When Ti3GeO8 (Immm) is calculated with GGA-PBE (remark: doubtful: the cell and its end members may not have kept one structure), the formation energy referenced to the P42/mnm phases of GeO2 and TiO2 is 18.61 meV atom⁻¹.
We ran MACE-MPA-0 (machine-learned potential) on orthorhombic Ge3O8Ti (Immm, #71) (remark: doubtful: the cell and its end members may not have kept one structure) and found that its formation energy referenced to the P42/mnm phases of GeO2 and TiO2 is 15.43 meV atom⁻¹.